Compound & Space group & System & Method & Result \\
\hline
Zn3SeTe2 & P-3m1 & - & PET-OMat-S (machine-learned potential) & atomic volume 22.6 Å3/atom \\
Zr$_2$P$_2$ClBr & - & 2D sheet, -1% biaxial strain in its plane & PBE & calculated energy gap 0.00 eV \\
HfNbSi4 & Amm2 & - & PBEsol & atomic volume 15.3 Å3/atom \\
ordered Hf$_{0.25}$Ti$_{0.75}$N & P4/mmm, no. 123 & -1% biaxial strain in the (001) plane & SevenNet-0 (machine-learned potential) & E$_{strained}$ − E$_{unstrained}$ 4.712 meV atom⁻¹; average of the two in-plane principal stresses (tension taken as positive) -7.539 GPa \\